First-principles data

When Mg₃Hg₅S₆Se₂ (space group P3m1, no. 156) is calculated with SG4, the volume is 25.2 Å³ per atom.

When Ca₂AuO₂Cl (space group R3̄m, no. 166) (lattice parameters set to Ca₂AuO₂Br values) is calculated with HSE06 hybrid DFT, the calculated band gap is 4.20 eV.

We ran AK13 on wurtzite AlSb (space group P63mc) (+1.5% biaxial strain in the (0001) plane) and found that its calculated band gap is 1.69 eV. Experimentally, unstrained AlSb (zincblende, F-43m) has a band gap of 1.62 eV.

We ran HISS on Rh2AlSi2 (space group P-3m1) and found that its volume is 14.0 Å³ per atom.

We ran PET-OMat-S (machine-learned potential) on ZrRh2Cu (space group P4/mmm) and found that its elastic constant C44 is 92.06 GPa, its Poisson's ratio (Hill average) is 0.316, its longitudinal speed of sound in a polycrystal is 5.259 km/s, its transverse speed of sound in a polycrystal is 2.727 km/s and its elastic Debye temperature is 368.0 K.

When MgTaCo₂ (space group P4/mmm, no. 123) (biaxially strained by +1.6% in the (001) plane, cell otherwise fixed) is calculated with r2SCAN meta-GGA (remark: without LO-TO splitting), the highest zone-center phonon is 289 cm⁻¹.

We ran GFN1-xTB (tight binding) on In₃Al₂As₅ (space group R3m, no. 160) and found that its volume is 24.9 Å³ per atom.

We ran WC on ScPtAs (space group F-43m) and found that its shear modulus (Hill average) is 47.23 GPa, its Young's modulus (Hill average) is 126.3 GPa, its elastic constant C11 is 172.8 GPa, its elastic constant C12 is 106.9 GPa, its elastic constant C44 is 60.12 GPa and its Poisson's ratio (Hill average) is 0.337.

We ran PBEsol+SOC on FrCsAgScCl₆ (space group F4̄3m, no. 216) (remark: without LO-TO splitting) and found that its highest zone-center phonon is 293 cm⁻¹.

When Zn₃Pt₆CoNi₂ (space group C2/m, no. 12) is calculated with DFT (PBEsol) (remark: without LO-TO splitting), the highest zone-center phonon is 243 cm⁻¹.

We ran r2SCAN meta-GGA on NbRh₂Al (space group P4/mmm, no. 123) and found that its resistivity times mean free path, ρλ (in the basal plane) is 8.299 10⁻¹⁶ Ω m² and its resistivity times mean free path, ρλ (along c) is 8.636 10⁻¹⁶ Ω m².

When Al₅As₃Sb₂ (space group R3m, no. 160) is calculated with HSE06 hybrid DFT, the volume is 25.4 Å³ per atom.

We ran DFT (PBEsol) on W₃VCN (space group Imm2, no. 44) and found that its lowest optical phonon at the zone centre (negative if imaginary) is 121.3 cm⁻¹.

When Hf₄S₂Se₅Te (space group P3m1, no. 156) is calculated with BEEF-vdW, the volume is 27.3 Å³ per atom.

When Na₂AgCl₃ (space group Immm, no. 71) ((001) biaxial strain, ε = +2%) is calculated with HSE06 hybrid DFT (remark: without LO-TO splitting), the highest zone-center phonon is 167 cm⁻¹.

We ran PET-OMAD-S (machine-learned potential) on Mg₂Zn₂Se₃Te (space group Cm, no. 8) (remark: without LO-TO splitting) and found that its highest zone-center phonon is 297 cm⁻¹.